First-principles data

At the HSE06 hybrid DFT level, a (010) film of In5P2Sb3 (about 9 Å thick (on the ordered crystal's own axes)) shows an electronic DOS in a window of about ±0.2 eV centered on the Fermi energy of 0.447 states/eV per atom.
At the rMS-RPBEl level, a BaPtAl2(11-20) slab (R3m) (thickness t = 6.5 Å) (remark: doubtful) shows an electronic DOS in a window of about ±0.2 eV centered on the Fermi energy of 0.781 states/eV per atom.
At the DFT (PBEsol) level, a (010) film of MgPd3P (about 8 Å thick (on the ordered crystal's own axes), with Li for the outermost Mg) shows an electronic DOS in a window of about ±0.2 eV centered on the Fermi energy of 0.564 states/eV per atom.
At the r2SCAN meta-GGA level, a (10-10) film of HfAgZn (about 13 Å thick (on the ordered crystal's own axes), with Cu for the outermost Ag) shows an electronic DOS in a window of about ±0.2 eV centered on the Fermi energy of 0.720 states/eV per atom.
According to r2SCAN meta-GGA, a Ni3Sn2Sb(110) slab (Cmcm) (thickness t = 17.7 Å) has an electronic DOS in a window of about ±0.2 eV centered on the Fermi energy of 0.535 states/eV per atom.
According to DFT (PBEsol), NbIr4Al5 (P4/mmm) has an electronic DOS in a window of about ±0.2 eV centered on the Fermi energy of 0.257 states/eV per atom.
At the HISS level, an Au4InGa2(10-11) slab (R-3m) (thickness t = 7.3 Å) shows an electronic DOS in a window of about ±0.2 eV centered on the Fermi energy of 0.323 states/eV per atom.
According to r2SCAN meta-GGA, a CaZnGa3(100) slab (I-4m2) (thickness t = 4.2 Å) (remark: doubtful) has an electronic DOS in a window of about ±0.2 eV centered on the Fermi energy of 0.366 states/eV per atom.
According to optPBE-vdW, a (100) film of Ta4N5 (about 14 Å thick, with O for the outermost N) has an electronic DOS in a window of about ±0.2 eV centered on the Fermi energy of 0.341 states/eV per atom.
At the HSEsol level, Au3Ag2In4 (P3m1) (remark: doubtful) shows an electronic DOS in a window of about ±0.2 eV centered on the Fermi energy of 0.302 states/eV per atom.
According to WC, a Ti8Si(100) slab (I4/mmm) (thickness t = 8.6 Å) has an electronic DOS in a window of about ±0.2 eV centered on the Fermi energy of 1.311 states/eV per atom.
According to HSE06 hybrid DFT, a LaAg4Al2(100) slab (I4/mmm) (thickness t = 7.0 Å) (remark: doubtful) has an electronic DOS in a window of about ±0.2 eV centered on the Fermi energy of 0.423 states/eV per atom.